{"formula": "In₂B₅N₆P", "sg": "R3m", "xc": "r²SCAN", "density ρ [g/cm^3]": 5.108, "mean NN distance [Å]": 1.652, "lattice parameter a [Å]": 2.928, "c [Å]": 52.37, "mean bond length between the In site and its 4 nearest neighbours [Å]": 2.077}